{"compound": "2H-aluminum nitride", "system": "Co interstitial, q = +1, 2 unpaired spins", "method": "DFT (PBEsol)", "cobalt–nitrogen distance for the 3 closest nitrogen neighbors [angstrom]": 2.04, "force constant k of the Co–N stretch (3 nearest N atoms) [eV/Å²]": 7.1, "cobalt–aluminum distance for the 3 closest aluminum neighbors [angstrom]": 2.23, "force constant k of the Co–Al stretch (3 nearest Al atoms) [eV/Å²]": 8.8, "Co–N distance (4th to 6th nearest N atoms) [angstrom]": 2.37, "radial spring constant between cobalt and the 4th to 6th closest nitrogen atoms [eV/Å²]": 0.2}